Simulation summary

crystal & symmetry & theory & remark & formation energy [eV atom⁻¹] \\
\hline
Fe₆Co₂PdPtNi₆ & Fmm2 & DFT (r2SCAN) & - & -0.11 \\
Y₂SnC & R-3m & hybrid DFT (HSE06) & doubtful: it includes the strain energy of another functional's geometry & -0.67 \\
SrPt₂In₂ & P2₁/m & SOGGA11 & doubtful: it includes the strain energy of another functional's geometry & -0.69 \\
CaVB₄ & P6/mmm & PET-MAD-S 1.6 (machine-learned potential) & - & -0.54 \\
GaIn5P3Sb3 & Pmm2 & DFT (LDA) & doubtful: it includes the strain energy of another functional's geometry & -0.13 \\
Ba₅RhAu₂ & Pbam & PET-OMAD-S (machine-learned potential) & - & -0.38 \\
RbKSc2As2O & I4mm & DFT (r2SCAN) & - & -1.72 \\
Y₅CuIn₄ & P4/mmm & vdW-DF2 & doubtful: it includes the strain energy of another functional's geometry & -0.35 \\
Ag₂BiSbF₈ & I4/mmm & rMS-RPBEl & - & -1.64 \\
V₂Ni₁₀AsP & I4/mmm & MACE-MPA-0 (machine-learned potential) & - & -0.25 \\
Ag5F4Br & I4/m & hybrid DFT (HSE06) & - & -0.96 \\
Sc₄O & Cmce & DFT-PBEsol & - & -1.21 \\
Zr₄AuIn₃ & P4/mmm & vdW-DF3-opt1 & doubtful: it includes the strain energy of another functional's geometry & -0.42 \\
Ir2In3 & P-3m1 & DFT (LDA) & - & -0.07 \\
AuAgIn & I4mm & optB88-vdW & doubtful: it includes the strain energy of another functional's geometry & 0.00 \\
Sr₈MgIn₂ & Immm & r²SCAN+D3(BJ) & - & -0.20 \\